Task: estimate the one-shot HSE06 on r2SCAN+rVV10 orbitals and geometries result for a free-standing TiO2(101) thin film (rutile, P42/mnm, 6 cation layers) (2×1 supercell, 2 HCl adsorbed on each surface per 50 Å² cell) (remark: not checked against measurements; these methods wrongly put other TiO2 phases below rutile).
Answer: energy with respect to bulk rutile (P42/mnm) and gas-phase HCl at 0 K 52.0 meV per cation